Computed values

compound & symmetry & case & theory & remark & result \\
\hline
Ca₂SrP₂(101̄1) surface & P3̄m1 & outermost layer Ca, subsurface P, from the bulk band edges & r2SCAN+rVV10 & - & CBM depth below vacuum 1.49 eV \\
SrCa2V2O8 & R-3 & (01-15) surface, ending in O over O and O, from the bulk band edges & r²SCAN & - & CBM depth below vacuum 3.50 eV \\
NaYRuH6 & F-43m & self-trapped hole & r²SCAN & - & polaron binding energy 0.61 eV; level energy relative to the VBM (E − E_VBM) 1.62 eV; structural distortion energy ΔE_dist 1.01 eV; hopping barrier 0.16 eV \\
La3P2 & R-3m & - & r2SCAN+rVV10 & - & cell volume per atom 31.4 A^3/atom \\
Al₂Ca₃P₄ & C2/c & Si atom occupying an Al lattice site (Si_{Al}) & DD-RSH-CAM & further charges may be stable & E(1+/0) - E_VBM 1.94 eV; E_CBM - E(1+/0) 0.18 eV; E(0/1-) - E_VBM 1.95 eV; E_CBM - E(0/1-) 0.17 eV \\
NdBi2O4Cl & P4/mmm & (114) surface, ending in BiO2 over NdCl, from the bulk band edges & HSE & 4f levels left out & CBM depth below vacuum 3.87 eV \\
Hf₃CeO₈ & P1 & Gd atom occupying a Ce lattice site (Gd_{Ce}) & r2SCAN with HSE06 band edges & - & E_ZPL (electron capture, initial charge 0) 2.80 eV; reorganization energy for electron capture by the q = 0 defect 0.95 eV; mean phonon energy of the q → q − 1 electron-capture transition with q = 0 45 meV; lower limit on the Huang–Rhys factor for electron capture by a center of charge 0 21.1; classical electron capture barrier for charge state 0 0.90 eV; luminescence band maximum for radiative capture of an electron by the defect with charge 0 1.85 eV \\
Al2O3 & - & P migration by the interstitial mechanism, θ-phase, charge +5 & RPA+ on r2SCAN's orbitals & r2SCAN's barrier changed by +0.41 eV from the smaller supercell to the larger, so it may not be converged in the cell's size; In r2SCAN a form with the displaced host atom further from the guest, or the host further rearranged, lies up to 0.6 eV below the lowest compact form; this method missed its lab check & migration barrier along [0 1 0] 3.02 eV \\
SnGe₇Te₈(112̄0) surface & R3m & outermost layer a half-occupied layer of Ge₄Te₄, subsurface SnGe₃Te₄ & r2SCAN+rVV10 & - & direction-averaged surface stress (tensile positive) 0.2 N/m \\
Al₃Zr₄C₆ & P6₃/mmc & - & r²SCAN & - & shortest Al–C distance 1.93 Å; shortest Zr–C distance 2.29 Å \\
gamma-BWO & - & Cr atom occupying a W lattice site (Cr_{W}) & HSE & - & E(0/1-) - E_VBM 1.52 eV; E_CBM - E(0/1-) 1.83 eV; E(1-/2-) - E_VBM 1.61 eV; E_CBM - E(1-/2-) 1.74 eV; E(2-/3-) - E_VBM 1.65 eV; E_CBM - E(2-/3-) 1.70 eV \\
W₂SeS₃ & P6̄m2 & S–Se antisite pair, charge: 0 & r2SCAN+rVV10 & - & formation energy of a pair of neighbouring anti-site defects -0.13 eV \\